{"formula": "cubic Hf4Se", "sg": "No. 221", "xc": "DFT (r2SCAN)", "mean atomic volume [Å^3/atom]": 23.5}
{"formula": "tetragonal TiW8", "sg": "No. 139", "xc": "MACE-MPA-0 (machine-learned potential)", "mean atomic volume [Å^3/atom]": 16.0}